Computed values

Within r2SCAN+rVV10, the reaction SiMe3(NMe2) → SiMe3* + NMe2* (dissociative adsorption) on pristine MgO(100) surface (1.41 nm² supercell) (remark: the saddle covers only part of the step) is found to have a Bader charge on the reacting Mg atom in the transition state of 1.74 e, a Bader charge on the reacting O atom in the transition state of -1.72 e, a Bader charge on the reacting Si atom in the transition state of 2.99 e and a Bader charge on the reacting N atom in the transition state of -1.41 e.